Simulation summary

Formula & Method & Remark & Result \\
\hline
GeTeSeS glass (atomic ratio Ge:Te:Se:S = 28:45:10:17) & r2SCAN+rVV10 & a learned potential made the glass; this method failed its lab check; its conductivities tend to be low & 100 K thermal conductivity by the Allen-Feldman (AF) method 0.118 W/m·K; 150 K thermal conductivity by the Allen-Feldman (AF) method 0.124 W/m·K; 200 K thermal conductivity by the Allen-Feldman (AF) method 0.126 W/m·K; 250 K thermal conductivity by the Allen-Feldman (AF) method 0.127 W/m·K; 400 K thermal conductivity by the Allen-Feldman (AF) method 0.128 W/m·K; 500 K thermal conductivity by the Allen-Feldman (AF) method 0.129 W/m·K \\
amorphous Hf58Al42 oxide & r2SCAN+rVV10 & a learned potential made the glass; this method failed its lab check; its conductivities tend to be low & 100 K thermal conductivity by the Allen-Feldman (AF) method 0.377 W/m·K; 150 K thermal conductivity by the Allen-Feldman (AF) method 0.557 W/m·K; 200 K thermal conductivity by the Allen-Feldman (AF) method 0.704 W/m·K; 250 K thermal conductivity by the Allen-Feldman (AF) method 0.816 W/m·K; 400 K thermal conductivity by the Allen-Feldman (AF) method 1.00 W/m·K; 500 K thermal conductivity by the Allen-Feldman (AF) method 1.07 W/m·K \\
amorphous Sb38Ge29Se33 & r2SCAN+rVV10 & a learned potential made the glass; this method failed its lab check; its conductivities tend to be low & 600 K thermal conductivity by the Allen-Feldman (AF) method 0.167 W/m·K \\
Si–Ca–O–N glass (29.3 at.% Si, 13.2 at.% Ca, 28.7 at.% O and 28.7 at.% N) & r2SCAN+rVV10 & a learned potential made the glass; this method failed its lab check; its conductivities tend to be low & 100 K thermal conductivity by the Allen-Feldman (AF) method 0.442 W/m·K; 150 K thermal conductivity by the Allen-Feldman (AF) method 0.643 W/m·K; 200 K thermal conductivity by the Allen-Feldman (AF) method 0.786 W/m·K; 250 K thermal conductivity by the Allen-Feldman (AF) method 0.890 W/m·K; 400 K thermal conductivity by the Allen-Feldman (AF) method 1.07 W/m·K; 500 K thermal conductivity by the Allen-Feldman (AF) method 1.13 W/m·K \\
Ge–Bi–O glass (27.3 at.% Ge, 7.3 at.% Bi and 65.5 at.% O) & r2SCAN+rVV10 & a learned potential made the glass; this method failed its lab check; its conductivities tend to be low & 600 K thermal conductivity by the Allen-Feldman (AF) method 0.558 W/m·K \\
amorphous Hf59Si23Y18 oxynitride with 24% N & r2SCAN+rVV10 & a learned potential made the glass; this method failed its lab check; its conductivities tend to be low & 600 K thermal conductivity by the Allen-Feldman (AF) method 0.868 W/m·K \\
amorphous Ge14Te34Se30S22 & r2SCAN+rVV10 & a learned potential made the glass; this method failed its lab check; its conductivities tend to be low & 100 K thermal conductivity by the Allen-Feldman (AF) method 0.119 W/m·K; 150 K thermal conductivity by the Allen-Feldman (AF) method 0.124 W/m·K; 200 K thermal conductivity by the Allen-Feldman (AF) method 0.127 W/m·K; 250 K thermal conductivity by the Allen-Feldman (AF) method 0.128 W/m·K; 400 K thermal conductivity by the Allen-Feldman (AF) method 0.129 W/m·K; 500 K thermal conductivity by the Allen-Feldman (AF) method 0.129 W/m·K \\
Hf–Al–Zr–O glass (13.7 at.% Hf, 11.3 at.% Al, 10.2 at.% Zr and 64.8 at.% O) & r2SCAN+rVV10 & a learned potential made the glass; this method failed its lab check; its conductivities tend to be low & 600 K thermal conductivity by the Allen-Feldman (AF) method 1.12 W/m·K \\
GeAsSe glass (atomic ratio Ge:As:Se = 38:7:55) & r2SCAN+rVV10 & a learned potential made the glass; this method failed its lab check; its conductivities tend to be low & 600 K thermal conductivity by the Allen-Feldman (AF) method 0.183 W/m·K \\
amorphous Hf53La19Y19Si9 oxide & r2SCAN+rVV10 & a learned potential made the glass; this method failed its lab check; its conductivities tend to be low & 600 K thermal conductivity by the Allen-Feldman (AF) method 0.904 W/m·K \\
SiNOH glass (atomic ratio Si:N:O:H = 53:26:8:13, 2.185 g/cc) & r2SCAN+rVV10 & a learned potential made the glass; this method failed its lab check; its conductivities tend to be low & 100 K thermal conductivity by the Allen-Feldman (AF) method 0.329 W/m·K; 150 K thermal conductivity by the Allen-Feldman (AF) method 0.459 W/m·K; 200 K thermal conductivity by the Allen-Feldman (AF) method 0.544 W/m·K; 250 K thermal conductivity by the Allen-Feldman (AF) method 0.600 W/m·K; 400 K thermal conductivity by the Allen-Feldman (AF) method 0.686 W/m·K; 500 K thermal conductivity by the Allen-Feldman (AF) method 0.713 W/m·K \\
amorphous In56Zn20Mg19Ga5 oxide & r2SCAN+rVV10 & a learned potential made the glass; this method failed its lab check; its conductivities tend to be low & 600 K thermal conductivity by the Allen-Feldman (AF) method 0.891 W/m·K \\